peroxide center from intrinsic hole trapping (q = +2) in low-density amorphous InGaZnO4 at 4.75 g/cc, localized within a few Å of an O site at the valence band maximum, originally coordinated by two Zn (1.91, 1.98 Å) and one In (2.06 Å)
functional: DD-PBE0
remark: a learned potential made the glass; not checked against measurements, and a related check on crystals missed; one site in one model
transition level below conduction band (+2/0): 2.64 eV
transition level above valence band (+2/0): 1.63 eV